Calculated properties

* Rh2S3 (rhodium sulfide) (R-3c, #167), (0001) surface plane, 10.6 Å film: DFT (PBEsol) ionization potential 5.26 eV
* gamma-CuBr, (110) surface plane, 10.1 Å film: DFT-LDA ionization potential 5.38 eV
* 3R-MoSe2, two-dimensional crystal, 1 layer: PBE+D3(BJ) ionization potential 5.28 eV
* HfNF (F-43m, #216), (110) surface plane, 5.4 Å film: HSE06@PBE ionization potential 5.71 eV
* antifluorite Li2Te, (110) surface plane, 11.5 Å film: DFT (PBEsol) ionization potential 5.10 eV
* beta-Si3N4, (0001) surface plane, 7.3 Å film: DFT-LDA ionization potential 5.94 eV
* rock-salt BaTe (Fm-3m), (110) surface, 7.5 Å film: DFT (PBE) ionization potential 3.60 eV [experiment: BaTe (cubic, Fm-3m): ionisation energy 4.8 eV (298 K, photoelectric threshold)]
* InGaN2 (Pmn21), (100) surface, 6.7 Å film: DFT (PBEsol) ionization potential 5.56 eV
* SiGe2N4 (P21/m, #11), (010) surface plane, 6.0 Å film: PBE0@PBE ionization potential 7.44 eV
* Ga4AlP2As3 (R3m), (11-20) surface, 5.9 Å film: optB88-vdW ionization potential 5.36 eV
* graphite (C) (P63/mmc), sheet, 4 layers: DFT-LDA ionization potential 4.76 eV [experiment: C (graphene, P6/mmm): ionisation energy 4.6 eV (monolayer)]
* Ge2Si (I-4m2, #119), (100) surface plane, 8.0 Å film, hydrogen-capped: vdW-DF2 ionization potential 4.89 eV
* WSSe (Cm, #8), two-dimensional crystal, 3 layers: rev-vdW-DF2 (remark: doubtful) ionization potential 5.16 eV
* Be4CdS3Se2 (R3m, #160), (11-20) surface plane, 7.2 Å film: r2SCAN meta-GGA ionization potential 6.28 eV
* 2H-SiGe, (11-20) surface plane, 5.9 Å film, hydrogen-capped: MS2 ionization potential 5.35 eV
* InScO3 (indium scandium oxide) (R3c, #161), (11-20) surface plane, 10.9 Å film: DFT (PBE) ionization potential 6.56 eV